When neutral helium in an interstitial position (Heᵢ) in Ti₃NbPt₁₂ (space group P4/mmm) (32-atom simulation cell) is calculated with PBEsol, the electronic DOS in a window of about ±0.4 eV centered on the Fermi energy is 0.879 states/eV per atom.
We ran HSE06 on a hafnium atom occupying a tantalum lattice site (Hf_{Ta}) in Ta₃Ni (space group Pm-3n) (substituted fraction x = 1/24) and found that its electronic DOS in a window of about ±0.4 eV centered on the Fermi energy is 0.689 states/eV per atom.
When Zn₃PbSe₄ (space group Pm-3m) is calculated with optB88-vdW, the electronic DOS in a window of about ±0.4 eV centered on the Fermi energy is 0.179 states/eV per atom.
When Sb2Ga2STe5 (space group Cm) is calculated with r²SCAN+D3(BJ), the electronic DOS in a window of about ±0.4 eV centered on the Fermi energy is 0.184 states/eV per atom.
When TaTiRu₆ (space group Pmm2) is calculated with r²SCAN, the electronic DOS in a window of about ±0.4 eV centered on the Fermi energy is 0.999 states/eV per atom.
When a chlorine atom occupying an oxygen lattice site (Cl_{O}) (next to 2 Cu) in Sr₂CuO₃ (space group Immm) (substituted fraction x = 1/15) is calculated with HSE06 (remark: doubtful: the cells may be in different spin or electronic states, so their differences needn't come from the stated change), the electronic DOS in a window of about ±0.4 eV centered on the Fermi energy is 0.024 states/eV per atom.
We ran PBEsol on a neutral vacant tantalum site (Va_{Ta}) in TaAl (space group P6₃/mmc) (36-atom simulation cell) and found that its electronic DOS in a window of about ±0.4 eV centered on the Fermi energy is 0.607 states/eV per atom.
We ran SG4 on a germanium atom occupying a carbon lattice site (Ge_{C}) (site 3 of 3) in Zr₈C₄O₃ (space group C2/m) (substituted fraction x = 1/8) and found that its electronic DOS in a window of about ±0.4 eV centered on the Fermi energy is 0.362 states/eV per atom.
When YZr₅N₆ (space group C2/m) is calculated with HSE06, the electronic DOS in a window of about ±0.4 eV centered on the Fermi energy is 0.262 states/eV per atom.
When Ca₂PtAu (space group Amm2) is calculated with LDA, the electronic DOS in a window of about ±0.4 eV centered on the Fermi energy is 0.380 states/eV per atom.
When a selenium atom occupying a phosphorus lattice site (Se_{P}) in SrFe₂P₄ (space group I4/mmm) (substituted fraction x = 1/16) is calculated with PBEsol, the electronic DOS in a window of about ±0.4 eV centered on the Fermi energy is 0.566 states/eV per atom.
We ran WC on Co₃Tl₂O₈ (space group C2/m) and found that its electronic DOS in a window of about ±0.4 eV centered on the Fermi energy is 0.664 states/eV per atom, its spin polarization near the Fermi level is -22.87 % and its maximum spin magnetic moment on a single atom is 0.303 Bohr magnetons.
We ran r²SCAN+rVV10+SOC on La₂PdSi₃ (space group P6/mmm) and found that its electronic DOS in a window of about ±0.4 eV centered on the Fermi energy is 0.400 states/eV per atom.
When Sr₂Mg₅In₃ (space group P-4m2) is calculated with PBEsol (remark: doubtful), the electronic DOS in a window of about ±0.4 eV centered on the Fermi energy is 0.508 states/eV per atom.
We ran r²SCAN on a bismuth atom occupying an antimony lattice site (Bi_{Sb}) in Sc₄CSb₂ (space group I4/mmm) (substituted fraction x = 1/10) and found that its electronic DOS in a window of about ±0.4 eV centered on the Fermi energy is 0.733 states/eV per atom.
When an aluminum atom occupying a cobalt lattice site (Al_{Co}) in Heusler FeCo₂Ge (substituted fraction x = 1/16) is calculated with PBEsol, the electronic DOS in a window of about ±0.4 eV centered on the Fermi energy is 1.081 states/eV per atom, the spin polarization near the Fermi level is -65.66 %, the total spin moment ms of the cell is 41.5 Bohr magnetons and the maximum spin magnetic moment on a single atom is 2.804 Bohr magnetons.
When a platinum atom occupying a cobalt lattice site (Pt_{Co}) (site 5 of 5) in Fe₂Co₅Ni₃ (space group P3m1) (x_Pt = 20%) is calculated with rMS-RPBEl, the electronic DOS in a window of about ±0.4 eV centered on the Fermi energy is 1.037 states/eV per atom, the spin polarization near the Fermi level is -66.11 %, the total spin moment ms of the cell is 14.53 Bohr magnetons and the maximum spin magnetic moment on a single atom is 2.641 Bohr magnetons.
When 2Ha-TaSe₂ is calculated with optB88-vdW, the electronic DOS in a window of about ±0.4 eV centered on the Fermi energy is 0.659 states/eV per atom.
When a palladium atom occupying a platinum lattice site (Pd_{Pt}) in MgTiIrPt (space group I-4m2) (substituted fraction x = 1/8) is calculated with PBEsol (remark: doubtful: the average over energy may be far from the value at the Fermi level itself, and can even change the other way), the electronic DOS in a window of about ±0.4 eV centered on the Fermi energy is 0.384 states/eV per atom.
When a neutral vacant aluminum site (Va_{Al}) (site 3 of 3) in ScCo₄Al₃ (space group P4/mmm) (32-atom simulation cell) is calculated with MS1, the electronic DOS in a window of about ±0.4 eV centered on the Fermi energy is 0.271 states/eV per atom.
We ran PBEsol on Ti5P3 (space group P63/mcm) and found that its electronic DOS in a window of about ±0.4 eV centered on the Fermi energy is 0.847 states/eV per atom.
We ran rev-vdW-DF2 on SrCaIr₄In₄ (space group Cmmm) and found that its electronic DOS in a window of about ±0.4 eV centered on the Fermi energy is 0.510 states/eV per atom.
When Sc₄AlBiN₂ (space group Amm2) is calculated with BEEF-vdW, the electronic DOS in a window of about ±0.4 eV centered on the Fermi energy is 0.499 states/eV per atom.
We ran LAK on Mg₂Pd₅PtB (space group I4mm) and found that its electronic DOS in a window of about ±0.4 eV centered on the Fermi energy is 0.421 states/eV per atom.